Calculated properties

compound; case; theory; remark; quadrupole coupling C_Q of ¹⁷O [MHz]; field-gradient asymmetry η
low-density a-InGaZnO4 (ρ = 5.24 g/cm³); O atom (bonded to 2 In, 1 Ga and 1 Zn at 2.08 to 2.33 Å), no defects, quench #1; r²SCAN; "such values missed their lab check; a learned potential made the glass"; -3.18; 0.56